Computed values

selenium-doped In2O3 (Ia-3) with [Se_O] = 1.9×10²¹ cm⁻³ (4.17% of that sublattice), non-SOC calculation, ordered array of neutral impurities, host at its undoped r2SCAN lattice constants by TASK on r²SCAN geometries (remark: not checked against measurements) => calculated mean position of the second-lowest impurity band in the band gap with respect to the valence band top 0.47 eV, calculated second-lowest in-gap impurity band bottom above the VBM 0.42 eV, calculated upper band edge of the 2nd-lowest gap impurity band above the VB edge 0.52 eV, fractional occupancy of the second-lowest impurity band within the band gap 100 %, fraction on the selenium atom of the second-lowest impurity band in the gap 26 %, share of the second-lowest impurity band in the gap residing on Se's neighboring atoms 10 %
7.6×10²⁰ cm⁻³ Pb-doped SiC (polytype 3C, F-43m, C-site dopant fraction 1.56%), non-SOC calculation, ordered array of neutral impurities, host at its undoped r2SCAN lattice constants by LAK on r²SCAN geometries (remark: not checked against measurements) => calculated mean position of the second-lowest impurity band in the band gap with respect to the valence band top 1.25 eV, calculated second-lowest in-gap impurity band bottom above the VBM 1.09 eV, calculated upper band edge of the 2nd-lowest gap impurity band above the VB edge 1.43 eV, fractional occupancy of the second-lowest impurity band within the band gap 100 %, fraction on the lead atom of the second-lowest impurity band in the gap 31 %, share of the second-lowest impurity band in the gap residing on Pb's neighboring atoms 21 %
3C-SiC (space group F-43m) doped with 1.5×10²¹ cm⁻³ Pb occupying 3.12% of the C sites, non-SOC calculation, ordered array of neutral impurities, host at its undoped r2SCAN lattice constants by TASK on r²SCAN geometries (remark: not checked against measurements; the valence band edge is ill-defined) => calculated mean position of the second-lowest impurity band in the band gap with respect to the valence band top 1.08 eV, calculated second-lowest in-gap impurity band bottom above the VBM 0.93 eV, calculated upper band edge of the 2nd-lowest gap impurity band above the VB edge 1.30 eV, fractional occupancy of the second-lowest impurity band within the band gap 100 %, fraction on the lead atom of the second-lowest impurity band in the gap 32 %, share of the second-lowest impurity band in the gap residing on Pb's neighboring atoms 20 %
Pmc21 MgZnO2 doped with 2.6×10^21 cm^-3 Ge on Mg sites (12.5% substitution), ordered alloy supercell, periodic charge-neutral doping, pristine r2SCAN lattice constants, SOC not included by LAK on r²SCAN geometries (remark: not checked against measurements; the host is distorted throughout the cell; the valence band edge is ill-defined) => calculated mean position of the second-lowest impurity band in the band gap with respect to the valence band top 1.40 eV, calculated second-lowest in-gap impurity band bottom above the VBM 1.02 eV, calculated upper band edge of the 2nd-lowest gap impurity band above the VB edge 1.52 eV, fractional occupancy of the second-lowest impurity band within the band gap 100 %, fraction on the germanium atom of the second-lowest impurity band in the gap 31 %, share of the second-lowest impurity band in the gap residing on Ge's neighboring atoms 53 %